Simulation summary

When δ-tantalum(III) nitride (under 5 GPa pressure) is calculated with r²SCAN, the cell parameter a is 4.376 Å, the density ρ is 15.45 g/cm3, the average nearest-neighbour interatomic distance is 2.188 Å, the shortest N–X distance (X in the first shell) is 2.188 Å, the maximum first-shell N–neighbour separation r_max is 2.188 Å and the relative volume change is -1.370 %. As measured, TaN (cubic, Fm-3m) at ambient pressure has a = 4.323 Å (powder). As measured, TaN (δ, fcc, Fm-3m) at ambient pressure has a density of 15.6 g/cm³.
We ran PET-OMAD-S (machine-learned potential) on intermetallic Zr2Pd2InBi in I-42d and found that its Voigt–Reuss–Hill shear modulus is 48.56 GPa, its VRH Young's modulus is 127.2 GPa, its elastic tensor component C11 is 171.3 GPa, its elastic tensor component C12 is 84.23 GPa, its elastic tensor component C13 is 81.20 GPa and its elastic tensor component C33 is 170.5 GPa.